First-principles data

GGA-PBEsol predicts that hexagonal Sc4GaC2Sb in P-6m2 (remark: without LO-TO splitting) has a highest zone-center phonon of 555 cm⁻¹.
PET-OMat-S (machine-learned potential) predicts that MnSn4Te5 in I4 (remark: not the ground state; without LO-TO splitting) has a highest zone-center phonon of 125 cm⁻¹.
GGA-PBEsol predicts that tetragonal Ti2TaMn3 in P4/mmm (remark: without LO-TO splitting) has a highest zone-center phonon of 330 cm⁻¹.
GGA-PBEsol gives orthorhombic TaMn2Co3 in Cmmm (remark: without LO-TO splitting) a highest zone-center phonon of 280 cm⁻¹.
PET-OMat-S (machine-learned potential) predicts that tetragonal Zr2Ge in I4/mmm (remark: without LO-TO splitting) has a highest zone-center phonon of 247 cm⁻¹.
GGA-PBEsol predicts that tetragonal Mg5Pd4Sn in P4/mmm (remark: without LO-TO splitting) has a highest zone-center phonon of 309 cm⁻¹.
PET-OMAD-S+D3(BJ) (machine-learned potential) predicts that monoclinic HfPtS3Se in Pm (remark: doubtful: it relaxed to a cell whose proportions differ from the given one's by over 8%; without LO-TO splitting) has a highest zone-center phonon of 388 cm⁻¹.
GGA-PBEsol gives trigonal TlCoBiCl6 in P312 (remark: without LO-TO splitting) a highest zone-center phonon of 253 cm⁻¹.